Calculated properties

r2SCAN+rVV10 predicts that an α-Al (110)/trigonal ZrTe2 (0001) stack has a work of separation (WoS) of 0.588 J/m², a shortest film–substrate distance of 2.77 Å and a Φ(Al) − Φ(ZrTe2) of -0.888 eV.

r2SCAN+rVV10 predicts that Pa-3 MgTe2(100) on Cmc21 Si2N2O(110) has a work of separation (WoS) of 1.22 J/m², a shortest film–substrate distance of 2.03 Å and an interfacial dipole energy of -0.507 eV.

r2SCAN+rVV10 gives an orthorhombic CuSe2 (010)/rhombohedral Bi2Te3 (0001) stack (remark: this method failed a lab check: work of separation) a work of separation (WoS) of 0.312 J/m².

r2SCAN+rVV10 predicts that Pm-3m Pd3Sn(110) on F-43m AlAs(110) (remark: this method failed a lab check: work of separation) has a work of separation (WoS) of 2.05 J/m².